formula  symmetry  method  result
Sr2ZnSi3  Cm  r2SCAN meta-GGA  enthalpy of formation -0.3 eV atom⁻¹
Ba3MgO  Pm-3m  DFT (PBEsol)  frequency of the lowest Γ-point optical mode (negative values denote imaginary frequencies) 44.54 cm-1